formula, space group, theory, remark, result
AlPt, R-3m, LDA, -, density of states within about 0.2 eV of the Fermi level 0.349 states/eV per atom; mean Fermi velocity 8.582 10⁵ m/s
F₅PbSb, Cc, vdW-DF-C09, doubtful: it includes the strain energy of another functional's geometry, energy of formation -2.42 eV/atom
Na₅O₄PTe, P4/nmm, HSE06, -, computed band gap 3.65 eV
FePd₁₂Pt₃, P4/mmm, EAM (force field), without LO-TO splitting, top optical phonon 220 cm-1